Simulation summary

formula, symmetry, method, remark, energy relative to the composition-weighted average of TlAlPAs and TlAlPSb in their P3m1 forms [meV per atom]
Tl4Al4P4Sb3As, P3m1, DFT (PBE), doubtful: the cell and its end members may not have kept one structure, 5.709